Calculated properties

Calculations on a neutral phosphorus antisite on the arsenic site (site 2 of 3) in ordered GaP₀.₃₇₅As₀.₆₂₅ (space group P2) (32-atom supercell, referenced to the pure elements) with DFT-PBEsol yield a formation energy of -0.2 eV.
Calculations on a neutral vacancy on the arsenic sublattice (site 3 of 7) in Al₂Ga₄InAs₇ (space group R3m) (42-atom supercell, referenced to the pure elements) with rev-vdW-DF2 (remark: doubtful: it includes the strain energy of another functional's geometry) yield a formation energy of 3.7 eV.
Calculations on a neutral Si-on-Te antisite in Sc5Si2Te (space group Fmmm) (32-atom cell, from the pure elements) with SCAN (remark: doubtful: it includes the strain energy of another functional's geometry) yield a formation energy of 0.7 eV.
With DFT-HSE06, we obtain for a neutral vacancy on the oxygen sublattice (1-fold site) in β-ferrous sulfate (48-atom supercell, referenced to the pure elements) (remark: doubtful: it includes the strain energy of another functional's geometry) a formation energy of 3.0 eV.
With DFT-PBEsol, we obtain for a neutral vacancy on the aluminum sublattice (next to 10 Al and 2 Ti) in Al₆Ti (space group C2/m) (in the titanium-rich limit, using a cell of 56 atoms) a formation energy of 1.3 eV.
Calculations on a neutral titanium antisite on the molybdenum site (next to 6 Mo and 2 Ti) in Mo₈Ti (space group I4/mmm) (in the titanium-rich limit, using a cell of 27 atoms) with rev-vdW-DF2 (remark: doubtful: it includes the strain energy of another functional's geometry) yield a formation energy of -0.4 eV.
With DFT-r2SCAN, we obtain for a neutral vacancy on the germanium sublattice (next to 1 Ge, 1 Si and 2 Sn) in ordered Sn₀.₃Ge₀.₃Si₀.₄ (space group Cm) (30-atom supercell, referenced to the pure elements) a formation energy of 2.3 eV.
Calculations on a neutral vacancy on the gallium sublattice in Ga₂In₅P₂As₅ (space group Imm2) (28-atom supercell, referenced to the pure elements) with DFT-r2SCAN (remark: doubtful: it includes the strain energy of another functional's geometry) yield a formation energy of 4.0 eV.
With DFT-r2SCAN, we obtain for a neutral Te-on-Zn antisite in CdZnSeTe (space group I212121) (32-atom cell, from the pure elements) a formation energy of 3.0 eV.
Calculations on a neutral zinc interstitial in Zn₅CdTe₆ (space group P3m1) (36-atom supercell, referenced to the pure elements) with r2SCAN+SOC (remark: doubtful: it includes the strain energy of another functional's geometry) yield a formation energy of 2.0 eV.
With r2SCAN+D3(BJ), we obtain for a neutral vacancy on the iron sublattice (11-fold site) in Fe₃GeTe₂ (FGT) (space group P6₃/mmc) (36-atom supercell, referenced to the pure elements) (remark: doubtful: it includes the strain energy of another functional's geometry) a formation energy of 0.5 eV.
With DFT-PBEsol, we obtain for a neutral hydrogen interstitial in BiCu₇O₁₂ (space group Im-3) (40-atom supercell, referenced to the pure elements) a formation energy of -1.0 eV.
With optB86b-vdW, we obtain for a neutral vacancy on the hafnium sublattice (site 3 of 3) in Pd₄Hf₃Mg (space group P4/mmm) (32-atom supercell, referenced to the pure elements) (remark: doubtful: it includes the strain energy of another functional's geometry) a formation energy of 1.6 eV.
Calculations on a neutral vacancy on the carbon sublattice (next to 1 Nb and 5 Ta) in NbTa₃TiC₅ (space group Cm) (30-atom supercell, referenced to the pure elements) with DFT-HSE06 (remark: doubtful: it includes the strain energy of another functional's geometry) yield a formation energy of 0.5 eV.
Calculations on a neutral vacancy on the phosphorus sublattice (next to 3 Ag, 1 Cd and 3 La) in CdAgLaP₂ (space group P3m1) (45-atom supercell, referenced to the pure elements) with DFT-PBEsol yield a formation energy of 2.5 eV.
With DFT-r2SCAN, we obtain for a neutral S-on-Te antisite (site 1 of 2) in Pd2Te2SeS (space group P21) (24-atom cell, from the pure elements) (remark: doubtful: it includes the strain energy of another functional's geometry) a formation energy of -0.4 eV.